Computed values

Compound; Space group; System; Method; Mean outward NN displacement Δr around the defect [Å]; Largest displacement of a host atom [Å]
SnGeO4; #13; neutral Ge vacancy (V_Ge), cell size N_atoms = 24; r2SCAN; 0.135; 0.258
CsScCl3; P63/mmc; neutral Sc vacancy, 30-atom cell; PBE; 0.155; 0.237